First-principles data

Formula, Symmetry, System, Method, Remark, Result
C₅Si₄Sn, No. 119, -, RPBE, doubtful: it includes the strain energy of another functional's geometry, formation energy 0.03 eV per atom
Co₆CuRhTa₄, No. 8, P = 4.5 GPa, DFT (PBEsol), -, lattice constant a 8.322 Å; lattice constant b 4.735 Å; lattice constant c 7.622 Å; density 13.75 g/cm³; mean distance to the nearest neighbour 2.456 Å; shortest distance from Ta to its first shell of neighbours 2.655 Å
S₅Se₃Zn₈, No. 156, -, DFT (PBEsol), -, formation energy -0.76 eV per atom
Ti3VC2N2, R-3m, -, DFT (PBE), -, formation energy -1.23 eV per atom